With BEEF-vdW, we obtain for the (100) surface of ScZr2Co in Pnma (15.4 Å film) (remark: doubtful: it includes the strain energy of another functional's geometry) a surface energy σ of 1.79 J m⁻².
With PBEsol, we obtain for HfMo2Ga2 in P4/mbm a formation energy of -0.27 eV per atom.